HISS predicts that the PdAgSn4 (101) surface (space group P4/mmm) (7.6 Å thick film) has a calculated electronic band gap of 0.00 eV.
HSE predicts that the LaPd7As2 (100) surface (space group I4/mmm) (6.2 Å thick film) has a WF of 4.05 eV.